| Formula | System | Functional | Remark | Result |
|---|---|---|---|---|
| clean (010)-oriented α-MoO3 slab | ligand transfer O* + Htfac → O-H* + tfac* (tfac = trifluoroacetylacetonate), which hands tfac to a top Mo atom (originally bonded to 6 O), simulation cell with a 1.29 nm² cross-section parallel to the surface | r2SCAN+rVV10 | not checked against measurements; a lower path may exist; the slab may be too thin | ΔE‡ relative to the adsorbed state 1.37 eV; transition-state energy relative to the separated reactants 0.95 eV; transition-state energy relative to the final state, E_TS − E_FS 0.82 eV; overall barrier (largest rise from any state to a later one) 1.37 eV |
| Ge(100)-2×1:H, with a single H on every dimer atom | reaction Ge-H* + Ge2H6 → Ge-GeH3* + GeH4, cell footprint 1.28 nm² | HSE06-D3(BJ)//r2SCAN+rVV10 | r2SCAN+rVV10 missed its lab check on barriers; a lower path may exist | ΔE‡ (from the adsorbed state) 2.27 eV; transition-state energy relative to the separated reactants 1.70 eV |
| AlN(10-10) fully covered by NH2 on the top Al sites and H on the top N sites, one per site | reaction N-AlMe(OiPr)* + H → N-AlMe* + iPrOH (ligand's removal by a hydrogen atom; following N-H* + AlMe2(OiPr) → N-AlMe(OiPr)* + CH4; the grafted Al is bonded to one N and one NH2 of the surface), cell cross-section 0.93 nm² parallel to the surface | r2SCAN+rVV10 | not checked against measurements | transition-state energy relative to the adsorbed state 0.65 eV; transition-state energy relative to the separated reactants 0.36 eV; barrier for the back reaction of the adsorbed products 0.03 eV; overall reaction barrier, maximum energy rise from any state to a subsequent state, including product desorption 0.97 eV |
| fully H-covered 4H-SiC(0001) with one adatom on each top Si site | reaction Si-H* + MoO2Cl2 → Si-Cl* + MoHO2Cl, cell footprint 0.98 nm² | r2SCAN+rVV10 | this method missed its lab check on barriers; on the hexagonally stacked one of this polytype's two terraces | ΔE‡ (from the adsorbed state) 1.61 eV; transition-state energy relative to the separated reactants 1.32 eV |